Calculated properties

AcWN3 [P4mm] | HSE06 | formation enthalpy -0.98 eV/atom